Calculated properties

Q: What does DFT-PBEsol give for TiHfNS [R3m] (remark: without LO-TO splitting)?
A: The maximum zone-center phonon frequency (no LO-TO splitting) is 516 1/cm.